First-principles data

formula	case	theory	E_strained − E_unstrained [meV per atom]	mean in-plane stress σ_∥ (positive = tensile) [GPa]
CdI2-type hafnium diselenide	biaxially strained by -1% in the (0001) plane	DFT (LDA)	2.497	-1.457